First-principles data

Calculations on Mn7TeO12 (R-3) with DFT-r2SCAN yield a formation energy per atom of -1.85 eV/atom.
Calculations on PbSnTe2 (R-3m) with r2SCAN+rVV10 yield a magnetization M of 0.00 μ_B/atom.
With DFT-r2SCAN, we obtain for Th2Pt5In4 (R3m) (remark: metallic, and in good metals electrons carry most of the heat) a Debye velocity v_D of 1.92 km/s, a max. P-wave velocity V_P over all directions of 3.77 km/s, a lowest elastic wave velocity along any direction of 1.64 km/s, a polycrystalline specific acoustic impedance ρv_L of 48.9 MRayl and a Cahill minimum thermal conductivity κ_min at 300 K of 0.49 W/(m·K).
Calculations on TlAgCd2S4 (P-42c) with r2SCAN+rVV10 yield an atomic volume of 25.1 A^3/atom.
With DFT-r2SCAN, we obtain for WO2Cl (Imm2) a formation energy per atom of -1.82 eV/atom.
Calculations on Li3PS4 (P-43m) with DFT-HSE06 yield a computed band gap E_g of 4.24 eV.
Calculations on Heusler Co2FeSn (Fm-3m) with DFT-r2SCAN yield a formation energy per atom of -0.05 eV/atom.
Calculations on La2CI2 (R-3m) with DFT-HSE06 yield a computed minimum direct energy gap of 0.95 eV.